{"compound": "LaY2AcSe4", "space_group": "#10", "method": "r2SCAN+rVV10", "unscreened free-electron (Drude) plasma energy [eV]": 5.19, "lowest of the three principal unscreened plasma energies [eV]": 5.09, "position of the lowest plasmon resonance [eV]": 2.65, "extent of the optically clear region above the plasmon energy [eV]": 0.00, "plasmonic quality factor −ε1/ε2 at 633 nm": 1.4, "percentage of solar radiation absorbed by an opaque slab [%]": 35}
{"compound": "Fe3Co3Si2", "space_group": "#47", "method": "DFT (r2SCAN)", "modulus of elasticity in shear [GPa]": 120, "modulus of elasticity [GPa]": 306, "lateral contraction ratio ν": 0.27, "theoretical density [g cm⁻³]": 7.62, "bulk modulus [GPa]": 225, "Ranganathan–Ostoja-Starzewski anisotropy index": 0.73}
{"compound": "Na3Cd2NpSe6", "space_group": "C2/m", "method": "r2SCAN+rVV10", "average QTAIM charge of Na [e]": 0.85, "average QTAIM charge of Cd [e]": 0.91, "average QTAIM charge of Np [e]": 1.92, "average QTAIM charge of Se [e]": -1.05}
{"compound": "Sr4BiPt4O11", "space_group": "P-1", "method": "DFT (r2SCAN)", "electron density-of-states effective mass [mₑ]": 1.9, "conduction band effective density of states Nc at room temperature [cm^-3]": 6.6e+19, "energy difference from the first conduction band to the next with the same spin [eV]": 0.10, "hole effective mass [mₑ]": 4.2, "mh* (DOS) [mₑ]": 5.7, "effective density of states in the valence band at room temperature [cm^-3]": 3.4e+20}
{"compound": "LaY2Al6", "space_group": "P6/mmm", "method": "DFT (r2SCAN)", "L*": 79, "CIELAB a*": -1, "color parameter b*": -1, "C* (CIELAB color)": 1}
{"compound": "Nb14WPt", "space_group": "Cmmm", "method": "DFT (r2SCAN)", "D(EF) with spin-orbit interaction [per eV per atom]": 0.89, "cohesive energy per atom with spin-orbit coupling (SOC) [eV/atom]": 6.47}
{"compound": "InSnF4", "space_group": "#2", "method": "r2SCAN shifted to the HSE06 gap", "optical absorption edge at 1 μm⁻¹ (direct transitions only) [eV]": 3.19, "calculated E_onset − Eg [eV]": 0.36, "optical absorption edge at 10 μm⁻¹ (direct transitions only) [eV]": 3.47, "optical absorption coefficient for vertical transitions at a wavelength of 589 nm [per μm]": 0.00, "limiting efficiency of a 0.5-micrometre-thick solar cell based on the direct absorption spectrum [%]": 2.5}
{"compound": "BaAl2SnS6", "space_group": "#15", "method": "r2SCAN+rVV10", "V/N [Å^3/atom]": 23.6}